Calculated properties

Crystal; Case; Method; Remark; Result
amorphous 4:2:3 indium-gallium-zinc oxide; "In atom (with a share of the trapped electrons; neighbours O at 2.10, 2.13, 2.16 and 2.24 Å; nearest metal In at 2.83 Å; 2.65 Å from the defect) at interstitial H (charge -1; as a hydroxyl; nearest metals Zn at 2.4 Å, In at 2.7 Å, In at 2.8 Å, In at 2.8 Å and Ga at 3.4 Å)"; r2SCAN ΔSCF; "not checked against measurements; a learned potential made the glass; it may ionize in a larger cell; metals trap two of the electrons, and in HSE06 such forms are almost never as stable as charge +1; includes a lasting rearrangement of the glass; without the cell's charged background, about 0.2 eV higher per unit of positive charge"; In 3d core-level shift (CLS) from the mean In binding energy in the pristine film -0.10 eV
amorphous 4:1:1 indium-gallium-zinc oxide; "In atom (with a share of the trapped electrons; neighbours O at 2.05, 2.18 and 2.24 Å; nearest metal In at 2.69 Å; 2.12 Å from the defect) at an O vacancy holding one H (charge -1; as H on metal; the missing O was bonded to 4 In; nearest metals In at 1.8 Å, In at 2.1 Å, In at 2.5 Å, In at 2.5 Å and Ga at 3.4 Å)"; LAK ΔSCF on r2SCAN geometries; "not checked against measurements; a learned potential made the glass; it may ionize in a larger cell; metals trap two of the electrons, and in HSE06 such forms are almost never as stable as charge +1; without the cell's charged background, about 0.2 eV higher per unit of positive charge"; In 3d core-level shift (CLS) from the mean In binding energy in the pristine film -0.23 eV
Al2O3/cation-terminated In0.5Ga0.5As(001); "In atom (bonded to 2 O at 2.14 to 2.21 Å and 2 As at 2.57 to 2.61 Å; 3.1 Å from the defect's centre; 0.6 Å into the In0.5Ga0.5As from the interface) at an O vacancy (charge 0; at the interface) in a stack"; r2SCAN ΔSCF on HSE06 geometries; "atoms' shifts narrowly missed their lab check; one small model of the interface; the alloy is an ordered stand-in; includes a wider rearrangement of the stack; its carriers may lie in a trap of the stack's own; atoms move off their sites"; ΔBE(In 3d) vs. the interior average of defect-free In0.5Ga0.5As 0.51 eV
amorphous In-Ga-O with In:Ga = 1:2; "In atom (with a share of the trapped electrons; neighbours O at 2.12, 2.14, 2.14, 2.15 and 2.40 Å; nearest metal Ga at 2.68 Å; 2.22 Å from the defect) at an O vacancy (charge 0; the missing O was bonded to 1 In and 2 Ga; nearest metals Ga at 1.2 Å, In at 2.2 Å, Ga at 2.6 Å, Ga at 2.8 Å and Ga at 3.5 Å)"; HSE06 ΔSCF on r2SCAN geometries; "not checked against measurements; a learned potential made the glass"; In 3d core-level shift (CLS) from the mean In binding energy in the pristine film -0.95 eV
amorphous In-Ga-Zn oxide (In:Ga:Zn = 10:1:1); "In atom (neighbours O at 2.02, 2.11, 2.12, 2.17 and 2.18 Å; nearest metal Zn at 2.92 Å), defect-free, quenched sample 5"; r2SCAN ΔSCF; "not checked against measurements; a learned potential made the glass"; In 3d core-level shift (CLS) from the mean In binding energy in the pristine film -0.05 eV
amorphous 2:1:2 indium-gallium-zinc oxide; "In atom (with a share of the trapped electrons; neighbours O at 2.14, 2.20 and 2.27 Å; nearest metal In at 2.84 Å; 3.62 Å from the defect) at interstitial H (charge -1; as a hydroxyl; nearest metals Zn at 2.5 Å, In at 2.7 Å, In at 2.8 Å, In at 3.0 Å and Zn at 3.1 Å)"; r2SCAN ΔSCF; "not checked against measurements; a learned potential made the glass; metals trap two of the electrons, and in HSE06 such forms are almost never as stable as charge +1; includes a lasting rearrangement of the glass; without the cell's charged background, about 0.2 eV higher per unit of positive charge"; In 3d core-level shift (CLS) from the mean In binding energy in the pristine film -0.09 eV
amorphous 5:1:6 indium-gallium-zinc oxide; "In atom (with a share of the trapped electrons; neighbours O at 2.14, 2.15 and 2.20 Å; nearest metal Ga at 2.77 Å; 1.7 Å from the defect) at an O vacancy holding one H (charge -1; as H on metal; the missing O was bonded to 2 In and 1 Ga; nearest metals Ga at 1.6 Å, In at 1.7 Å, In at 2.4 Å, Zn at 3.3 Å and Zn at 3.7 Å)"; r2SCAN ΔSCF; "not checked against measurements; a learned potential made the glass; it may ionize in a larger cell; metals trap two of the electrons, and in HSE06 such forms are almost never as stable as charge +1; without the cell's charged background, about 0.2 eV higher per unit of positive charge"; In 3d core-level shift (CLS) from the mean In binding energy in the pristine film -0.39 eV
amorphous In-Ga-O with In:Ga = 2:1; "In atom (neighbours O at 2.04, 2.15, 2.25, 2.25 and 2.44 Å; H at 1.77 Å; nearest metal Ga at 3.29 Å; 1.77 Å from the defect) at interstitial H (charge -1; as H on metal; nearest metals In at 1.8 Å, Ga at 2.5 Å, Ga at 2.8 Å, Ga at 2.9 Å and Ga at 3.0 Å)"; r2SCAN ΔSCF; "not checked against measurements; a learned potential made the glass; usually not the lowest form at this charge; includes a lasting rearrangement of the glass; without the cell's charged background, about 0.2 eV higher per unit of positive charge"; In 3d core-level shift (CLS) from the mean In binding energy in the pristine film -0.17 eV